First-principles data

CsRbLi$_2$S$_2$ [P4mm]
functional: r2SCAN
hole mass (harmonic mean over directions): 1.184 m_e

InAl$_6$P$_7$ [R3m]
functional: r2SCAN
hole mass (harmonic mean over directions): 0.413 m_e
shear modulus (Hill average): 48.33 GPa
Young's modulus (Hill average): 122.3 GPa
elastic constant C11: 160.0 GPa
elastic constant C12: 54.50 GPa

Cu$_3$NbSeTe$_3$ [R3m]
functional: MS2
hole mass (harmonic mean over directions): 0.371 m_e

Sr$_2$Ca$_2$As$_2$S [I4/mmm]
functional: r2SCAN
hole mass (harmonic mean over directions): 0.451 m_e

LiZrIrSn [F$\bar{4}$3m]
functional: mTASK
hole mass (harmonic mean over directions): 0.598 m_e

Mg2SiGeO6 [C2/m]
functional: PBEsol
remark: doubtful: two programs disagree under PBEsol
hole mass (harmonic mean over directions): 2.019 m_e

BeMgSn$_2$As$_4$ [I$\bar{4}$]
functional: r2SCAN
hole mass (harmonic mean over directions): 0.178 m_e

HfMo2O8 [P-3m1]
functional: vdW-DF2
remark: doubtful
hole mass (harmonic mean over directions): 3.942 m_e

K2HSBr [P21/m]
functional: r2SCAN
remark: doubtful
hole mass (harmonic mean over directions): 1.985 m_e

YSc$_5$WO$_{12}$ [P1]
functional: PBEsol
remark: doubtful
hole mass (harmonic mean over directions): 1.249 m_e

Ga3AlBP5 [Imm2]
functional: PBEsol
hole mass (harmonic mean over directions): 0.252 m_e
shear modulus (Hill average): 58.46 GPa
Young's modulus (Hill average): 145.8 GPa
Poisson's ratio (Hill average): 0.247
Vickers hardness (empirical estimate): 8.827 GPa

CAl$_4$Cl$_6$O [R3m]
functional: HSE06+D3(BJ)
remark: doubtful
hole mass (harmonic mean over directions): 1.335 m_e

Ag$_2$GaInO$_4$ [P$\bar{3}$m1]
functional: PBEsol
remark: doubtful
hole mass (harmonic mean over directions): 1.253 m_e

Ca$_3$MoO$_6$ [R3]
functional: r2SCAN
remark: doubtful
hole mass (harmonic mean over directions): 4.941 m_e

HgYOSe [C2]
functional: LDA
hole mass (harmonic mean over directions): 0.726 m_e

BeAg2SnSe4 [I-4]
functional: r2SCAN
hole mass (harmonic mean over directions): 0.347 m_e